First-principles data

* Tl2SiCl6 [P63mc]: a fit to the RPA's screening (on r2SCAN's bands) range-separation parameter μ 1.28 Å⁻¹
* lithium tetrahydroberyllate [P2_1/c, no. 14]: a fit to the RPA's screening (on r2SCAN's bands) range-separation parameter μ 1.18 Å⁻¹
* wurtzite MgTe [P63mc]: a fit to the RPA's screening (on r2SCAN's bands) range-separation parameter μ 1.09 Å⁻¹
* ordered SrSe0.5S0.5 [R-3m, no. 166]: a fit to the RPA's screening (on r2SCAN's bands) range-separation parameter μ 1.23 Å⁻¹